DFT results

1. PdCuAl<sub>2</sub> in #225, Ni on the Pd site, 1 in 8: PBEsol substitutional energy 0.48 eV
2. CdCN<sub>2</sub> in #166: N12-SX calculated widest band gap in the vicinity of the Fermi level 3.803 eV, calculated electronic gap between occupied and empty levels 3.803 eV
3. Nb2AlC MAX phase in P63/mmc, Pt substituting for Nb, 1 in 16: HSE06 N(E) within ~0.4 eV of E<sub>F</sub> 0.291 states/eV per atom
4. PbSnTe<sub>2</sub> in #166, (11-20) surface, 9.0 Å film: SCAN ionization potential (IP) 4.65 eV
5. Co2Pd3Ni in Cm, Zn substituting for Ni, 1 in 6: HSE06 (remark: doubtful: the cells may be in different spin or electronic states, so their differences needn't come from the stated change) substitutional energy -0.41 eV
6. ScAuSnS<sub>2</sub>Se in #63: PBEsol modulus of rigidity (Hill average) 23.74 GPa, Hill-averaged Young's modulus 61.69 GPa, Poisson's ratio (Voigt–Reuss–Hill average) 0.299, v<sub>L</sub> (polycrystal) 3.650 km/s, polycrystalline transverse sound velocity 1.954 km/s, Θ<sub>D</sub> (elastic) 230.4 K
7. SrRuP in #129, (100) surface, 6.0 Å film: PBEsol N(E) within ~0.2 eV of E<sub>F</sub> 0.853 states/eV per atom
8. Li4CuNCl2 in Immm, (100) surface, 9.0 Å film: HSEsol calculated band gap 0.60 eV